Simulation summary

Formula, Space group, Method, Result
cubic ReO3, Pm-3m, DFT (PBEsol), "phonon-limited resistivity at 300 K along the best direction, with spin-orbit coupling 5.78 μΩ cm; ratio of the highest to the lowest resistivity by direction, with spin-orbit coupling 1; resistivity at 300 K of a square wire 8 nm wide, with spin-orbit coupling 13.2 μΩ cm"
tetragonal AlPt4SiZn, No. 123, DFT (PBEsol), "phonon-limited resistivity at 300 K along the best direction, with spin-orbit coupling 3.71 μΩ cm; ratio of the highest to the lowest resistivity by direction, with spin-orbit coupling 1.73; phonon-limited resistivity at 77 K by Ziman's formula, with spin-orbit coupling 0.90 μΩ cm; rise of the phonon-limited resistivity with temperature at 300 K, with spin-orbit coupling 0.363 % per K; Drude lifetime of the electrons at 300 K, with spin-orbit coupling 24.3 fs; plasma energy in PBEsol, with spin-orbit coupling 6.24 eV"
hexagonal LiPt, No. 187, DFT (PBEsol), "phonon-limited resistivity at 300 K along the best direction, with spin-orbit coupling 4.25 μΩ cm; ratio of the highest to the lowest resistivity by direction, with spin-orbit coupling 3.47; phonon-limited resistivity at 77 K by Ziman's formula, with spin-orbit coupling 0.90 μΩ cm; rise of the phonon-limited resistivity with temperature at 300 K, with spin-orbit coupling 0.364 % per K; Drude lifetime of the electrons at 300 K, with spin-orbit coupling 22.6 fs; plasma energy in PBEsol, with spin-orbit coupling 6.23 eV"